{"formula": "Co₇GePtSi₃", "sg": "Pm, monoclinic", "case": "neutral Si vacancy defect (Vac_{Si}) (site 2 of 3), simulation box of 24 atoms", "xc": "hybrid DFT (HSE06)", "electronic DOS in a window of about ±0.4 eV centered on the Fermi energy [states/eV per atom]": 0.195, "degree of spin polarisation around EF [%]": 14.64, "total spin magnetic moment of the cell [μB]": 19.92, "largest local magnetic moment (spin contribution) [μB]": 1.873}
{"formula": "GeLa₂Rh", "sg": "Amm2, orthorhombic", "case": "neutral B interstitial (Bᵢ), 24 atoms per supercell, pure elements as reference", "xc": "DFT (PBEsol)", "defect formation enthalpy ΔHf [eV]": 0.12}
{"formula": "Cu₂Pt₃(101̄1) surface", "sg": "R3̄m, rhombohedral", "case": "thickness t = 9.4 Å", "xc": "N12", "electronic DOS in a window of about ±0.2 eV centered on the Fermi energy [states/eV per atom]": 0.994}
{"formula": "NZr₃", "sg": "R3̄c, rhombohedral", "xc": "DFT (PBEsol)", "frequency of the lowest Γ-point optical mode (negative values denote imaginary frequencies) [cm-1]": 108.1}
{"formula": "Sc₂Y₃", "sg": "R3̄m, rhombohedral", "case": "neutral antisite Y on the Sc sublattice (Y_{Sc}), Y-rich environment, 35 atoms per supercell", "xc": "DFT-LDA", "remark": "doubtful: it includes the strain energy of another functional's geometry", "defect formation enthalpy ΔHf [eV]": -0.03}
{"formula": "Y5Ir2", "sg": "P-1", "case": "Pd substituting for Ir, 1 in 8", "xc": "DFT (PBEsol)", "electronic DOS in a window of about ±0.4 eV centered on the Fermi energy [states/eV per atom]": 1.026}
{"formula": "TiCu3Zn4", "sg": "P4/mmm", "case": "Li substituting for Cu (site 3 of 3), 1 in 12", "xc": "DFT (PBEsol)", "substitution energy [eV]": -0.44}
{"formula": "SZr", "sg": "P4/nmm, tetragonal", "xc": "DFT-LDA", "electronic DOS in a window of about ±0.4 eV centered on the Fermi energy [states/eV per atom]": 0.605}